Computed values

The etch reaction 1/2 In2O3(s) + 3 Hhfac(g) → In(hfac)3(g) + 1.5 H2O(g) of bulk In2O3 [Ia-3] was studied in ωB97M-V//r2SCAN+rVV10 (remark: only r2SCAN+rVV10 has a lab check's verdict), where its overall reaction energy per atom removed equals -0.27 eV.
Within r2SCAN+rVV10, the reaction Zn* + 2 F* + Hacac(g) → ZnF(acac)(g) + HF(g) at the added Zn atom (originally bonded to 5 F) on ZnF₂ (110) with one ZnF₂ unit added (cell area 1.65 nm²) (remark: this method missed its lab check on which materials etch) is found to have an overall reaction energy per atom removed of 2.02 eV.
The reaction Ni* + 2 F* + HCl(g) → Ni vacancy + NiFCl(g) + HF(g) at a top Ni atom (originally bonded to 5 F) on (110) surface of NiF₂ (cell area 1.20 nm²) was studied in rev-vdW-DF2//r2SCAN+rVV10 (remark: r2SCAN+rVV10 missed its lab check on which materials etch; its electronic state is in doubt), where its overall reaction energy per atom removed equals 3.52 eV.
The reaction Al* + 3 F* + HCOOH(g) → Al vacancy + AlF2(HCOO)(g) + HF(g) at a top Al atom (originally bonded to 5 F) on five-coordinate site of α-AlF₃(011̄2) (cell area 1.92 nm²) was studied in ωB97M-V//r2SCAN+rVV10 (remark: r2SCAN+rVV10 missed its lab check on which materials etch), where its overall reaction energy per atom removed equals 5.13 eV.
Within rev-vdW-DF2//r2SCAN+rVV10, the etch reaction InF3(s) + H2(g) → InHF2(g) + HF(g) of InF₃ in its bulk form [R-3c] (remark: only r2SCAN+rVV10 has a lab check's verdict) is found to have an overall reaction energy per atom removed of 2.97 eV.
The reaction Zn* + 2 Cl* + 2 CH4(g) → Zn vacancy + Zn(CH3)2(g) + 2 HCl(g) at a top Zn atom (originally bonded to 4 Cl) on (100) surface of δ-ZnCl₂ (cell area 1.82 nm²) was studied in ωB97M-V//r2SCAN+rVV10 (remark: r2SCAN+rVV10 missed its lab check on which materials etch), where its overall reaction energy per atom removed equals 5.58 eV.
The reaction Hf* + 4 CH3SH(g) → Hf vacancy holding 4 H + Hf(SCH3)4(g) at a top Hf atom (originally bonded to 6 O) on bare monoclinic HfO2(-111) (1.31 nm² cell) was studied in r2SCAN+rVV10 (remark: this method missed its lab check on which materials etch; the last uptake includes an O atom's return to its site), where its overall reaction energy per atom removed equals 1.13 eV.
The etch reaction CuI(s) + TMEDA(g) → CuI(TMEDA)(g) (TMEDA = tetramethylethylenediamine) of CuI in its bulk form [F-43m] was studied in HSE06-D3(BJ)//r2SCAN+rVV10 (remark: only r2SCAN+rVV10 has a lab check's verdict), where its overall reaction energy per atom removed equals 0.79 eV.
Within RPBE//r2SCAN+rVV10, the reaction Cu* + 2 Cl* + en(g) → Cu vacancy + CuCl2(en)(g) (en = ethylenediamine) at a top Cu atom (originally bonded to 4 Cl) on (001) surface of CuCl₂ (cell area 1.67 nm²) (remark: not checked against measurements; a lower magnetic state may exist; its electronic state is in doubt) is found to have an overall reaction energy per atom removed of 0.17 eV.
Within rev-vdW-DF2//r2SCAN+rVV10, the etch reaction 1/2 Al2O3(s) + 3 HCl(g) + PMe3(g) → AlCl3(PMe3)(g) + 1.5 H2O(g) of Al₂O₃ in its bulk form [R-3c] (remark: only r2SCAN+rVV10 has a lab check's verdict) is found to have an overall reaction energy per atom removed of -0.16 eV.
Within HSE06-D3(BJ)//r2SCAN+rVV10, the reaction Mg* + 2 F* + 2 Sn(acac)2(g) → Mg vacancy + Mg(acac)2(g) + 2 SnF(acac)(g) at a top Mg atom (originally bonded to 5 F) on MgF2(110) (1.58 nm² cell) (remark: r2SCAN+rVV10 missed its lab check on which materials etch) is found to have an overall reaction energy per atom removed of 3.86 eV.
Within HSE06-D3(BJ)//r2SCAN+rVV10, the reaction Zn* + 2 F* + 2 NH3(g) → Zn vacancy + Zn(NH2)2(g) + 2 HF(g) at a top Zn atom (originally bonded to 4 F and 1 O) on fluorinated wurtzite ZnO(10-10), with 11.9 F per nm² (1.34 nm² cell) (remark: r2SCAN+rVV10 missed its lab check on which materials etch; the surface is metastable, as it has a lower form) is found to have an overall reaction energy per atom removed of 3.59 eV.
The etch reaction ScF3(s) + PMe3(g) → ScF3(PMe3)(g) of ScF₃ in its bulk form [Pm-3m] was studied in ωB97M-V//r2SCAN+rVV10 (remark: only r2SCAN+rVV10 has a lab check's verdict), where its overall reaction energy per atom removed equals 2.49 eV.
Within r2SCAN+rVV10, the etch reaction MgCl2(s) + 2 Hhfac(g) → Mg(hfac)2(g) + 2 HCl(g) of MgCl₂ in its bulk form [R-3m] is found to have an overall reaction energy per atom removed of 1.23 eV.
Within rev-vdW-DF2//r2SCAN+rVV10, the etch reaction LaCl3(s) + PMe3(g) → LaCl3(PMe3)(g) of LaCl₃ in its bulk form [P63/m] (remark: only r2SCAN+rVV10 has a lab check's verdict) is found to have an overall reaction energy per atom removed of 1.99 eV.
Within ωB97M-V//r2SCAN+rVV10, the reaction Zr* + 4 F* + SiCl4(g) → Zr vacancy + ZrF3Cl(g) + SiFCl3(g) at a top Zr atom (originally bonded to 6 F) on β-ZrF₄(100) surface (cell area 1.54 nm²) (remark: r2SCAN+rVV10 missed its lab check on which materials etch) is found to have an overall reaction energy per atom removed of 3.18 eV.
The reaction Zr* + 4 F* + 2 SiCl4(g) → Zr vacancy + ZrF2Cl2(g) + 2 SiFCl3(g) at a top Zr atom (originally bonded to 6 F) on β-ZrF₄(100) surface (cell area 1.54 nm²) was studied in RPBE//r2SCAN+rVV10 (remark: r2SCAN+rVV10 missed its lab check on which materials etch), where its overall reaction energy per atom removed equals 0.20 eV.
Within HSE06-D3(BJ)//r2SCAN+rVV10, the reaction Sn* + 4 F* + 2 HCl(g) → Sn vacancy + SnF2Cl2(g) + 2 HF(g) at a top Sn atom (originally bonded to 5 O and 1 F) on fluorinated rutile SnO₂(110) surface with F coverage of 9.3 nm⁻² (cell area 1.29 nm²) (remark: r2SCAN+rVV10 missed its lab check on which materials etch; sensitive to the slab's thickness) is found to have an overall reaction energy per atom removed of 4.77 eV.
Within r2SCAN+rVV10, the etch reaction LaF3(s) + 3 HBr(g) → LaBr3(g) + 3 HF(g) of LaF₃ in its bulk form [P-3c1] is found to have an overall reaction energy per atom removed of 4.54 eV.
The reaction Y* + 3 F* + H(Me2amd)(g) → Y vacancy + YF2(Me2amd)(g) + HF(g) (Me2amd = N,N'-dimethylacetamidinate) at a top Y atom (originally bonded to 8 F) on (010) surface of YF₃ (cell area 1.66 nm²) was studied in r2SCAN+rVV10 (remark: this method missed its lab check on which materials etch), where its overall reaction energy per atom removed equals 6.55 eV.
Within ωB97M-V//r2SCAN+rVV10, the reaction Ga* + 3 F* + Sn(acac)2(g) → Ga vacancy + GaF2(acac)(g) + SnF(acac)(g) at a top Ga atom (originally bonded to 3 F and 2 O) on fluorinated β-Ga₂O₃(010) with 11.6 F/nm² (cell area 1.37 nm²) (remark: r2SCAN+rVV10 missed its lab check on which materials etch; the surface is metastable, as it has a lower form) is found to have an overall reaction energy per atom removed of 3.65 eV.
The etch reaction MgO(s) + 2 HCOOH(g) → Mg(HCOO)2(g) + H2O(g) of MgO in its bulk form [Fm-3m] was studied in r2SCAN+rVV10, where its overall reaction energy per atom removed equals 1.04 eV.
Within r2SCAN+rVV10, the etch reaction GaF3(s) + 3 CH3OH(g) → Ga(OCH3)3(g) + 3 HF(g) of GaF₃ in its bulk form [R-3c] is found to have an overall reaction energy per atom removed of 3.74 eV.
Within r2SCAN+rVV10, the reaction Hf* + 4 CH3OH(g) → Hf vacancy holding 4 H + Hf(OCH3)4(g) at a top Hf atom (originally bonded to 6 O) on unmodified (1̄11) face of monoclinic-phase HfO₂ (cell area 1.31 nm²) (remark: this method missed its lab check on which materials etch) is found to have an overall reaction energy per atom removed of -0.60 eV.
The reaction Al* + 3 F* + 2 Hhfac(g) → Al vacancy + AlF(hfac)2(g) + 2 HF(g) at a top Al atom (originally bonded to 4 F and 2 O) on amorphous form of AlOF (after surface restructuring, in a cell of 1.39 nm²) was studied in rev-vdW-DF2//r2SCAN+rVV10 (remark: r2SCAN+rVV10 missed its lab check on which materials etch; one site of one small amorphous model), where its overall reaction energy per atom removed equals 3.84 eV.
The reaction Hf* + 4 F* + 3 C2H6(g) → Hf vacancy + HfF(C2H5)3(g) + 3 HF(g) at a top Hf atom (originally bonded to 6 F) on amorphous form of HfF₄ (cell area 1.39 nm²) was studied in r2SCAN+rVV10 (remark: this method missed its lab check on which materials etch; one site of one small amorphous model), where its overall reaction energy per atom removed equals 10.46 eV.
The reaction Y* + 3 F* + 2 Al(CH3)3(g) → Y vacancy + YF(CH3)2(g) + 2 AlF(CH3)2(g) at a top Y atom (originally bonded to 3 O and 3 F) on fluorinated (111)-oriented slab of bixbyite Y₂O₃ with 3.1 × 10¹⁴ fluorine atoms per cm² (cell area 1.94 nm²) was studied in ωB97M-V//r2SCAN+rVV10 (remark: r2SCAN+rVV10 missed its lab check on which materials etch), where its overall reaction energy per atom removed equals 10.20 eV.
Within RPBE//r2SCAN+rVV10, the etch reaction Ru(s) + 4 CO(g) → Ru(CO)4(g) of bulk ruthenium [P63/mmc] (remark: only r2SCAN+rVV10 has a lab check's verdict) is found to have an overall reaction energy per atom removed of -2.03 eV.
Within ωB97M-V//r2SCAN+rVV10, the etch reaction CoCl2(s) + 2 THF(g) → CoCl2(THF)2(g) of CoCl₂ in its bulk form [R-3m] (remark: only r2SCAN+rVV10 has a lab check's verdict) is found to have an overall reaction energy per atom removed of 0.28 eV.
The reaction La* + 3 Hhfac(g) → La vacancy holding 3 H + La(hfac)3(g) at a top La atom (originally bonded to 6 O) on hexagonal La₂O₃(0001) with no adsorbed species (cell area 1.20 nm²) was studied in r2SCAN+rVV10 (remark: this method missed its lab check on which materials etch), where its overall reaction energy per atom removed equals -2.34 eV.
Within HSE06-D3(BJ)//r2SCAN+rVV10, the reaction Fe* + 3 Hacac(g) → Fe vacancy holding 3 H + Fe(acac)3(g) at a top Fe atom (originally bonded to 5 O) on clean (011̄2) facet of α-Fe₂O₃ (cell area 1.35 nm²) (remark: r2SCAN+rVV10 missed its lab check on which materials etch; another spin state is close in energy) is found to have an overall reaction energy per atom removed of -1.62 eV.
The etch reaction NiCl2(s) + Hacac(g) → NiCl(acac)(g) + HCl(g) of NiCl₂ in its bulk form [R-3m] was studied in ωB97M-V//r2SCAN+rVV10 (remark: only r2SCAN+rVV10 has a lab check's verdict), where its overall reaction energy per atom removed equals 2.28 eV.